At the DFT-r2SCAN level, Ba3SrNb2O9 (P63/m) shows a G-modulus of 39 GPa and a modulus of elasticity in tension of 102 GPa.

According to DFT-r2SCAN, In$_{2}$GaN$_{3}$ (Cmc2$_{1}$) has a ΔH$_{f}$ of -0.27 eV per atom.

At the an optimally tuned hybrid with spin-orbit coupling level, In2TeS2 (I41md) shows a theoretical band gap of 3.00 eV.

At the DFT-r2SCAN level, ZnSc$_{6}$S$_{4}$ (Cmcm) shows a ΔH$_{f}$ of -1.63 eV per atom.

According to a fit to the RPA's screening (on r²SCAN's bands), CaGe$_{4}$O$_{9}$ (C2) has a range-separation parameter of the model dielectric function of 1.41 Å⁻¹.

At the r²SCAN (on a learned potential's structures, which DFT didn't relax again where its forces were small, with any size correction from that potential's own relaxations) level, Cd$_{2}$Mn$_{3}$O$_{8}$ (C2/m) (remark: here with no correction for the supercell's size) shows a migration energy for vacancy-mediated O diffusion along the most favorable pathway of 1.22 eV.

At the DFT-r2SCAN level, the Ti$_{2}$MoGe$_{2}$ (111) surface (P4/mbm) shows an E$_{surf}$ of 1.92 J m-2.

At the DFT-r2SCAN level, Ag2MgSiS4 (I-42m) shows a lowest formation energy of an A$_{B}$ + B$_{A}$ antisite defect pair of 0.26 eV.

At the r²SCAN+U+rVV10 level, Zn$_{2}$V$_{4}$O$_{9}$ (P-1) shows a highest magnetic moment on any atom of 1.41 μB, a magnetization of 0.47 T and an energy by which FM order is favored over the best competing order of 5 meV per magnetic atom.

At the DFT-r2SCAN level, the Y$_{6}$VO$_{12}$ (21-31) surface (R-3) shows an IP of 5.89 eV.

According to r²SCAN+U+rVV10, Cu$_{5}$Cr$_{2}$O$_{10}$ (P-1) has a density of 4.91 g/cc and an E$_{hull}$ (compound itself excluded from the hull) of 83 meV/atom.

At the DFT-r2SCAN level, Sc4Co3Pt (Pmmm) shows a cell volume per atom of 16.2 Å³ per atom.